DFT results

At the PET-OMat-S (machine-learned potential) level, Ti3Mo2C2N3 (R3m) (at 8 GPa) shows a volume of 10 Å³ per atom.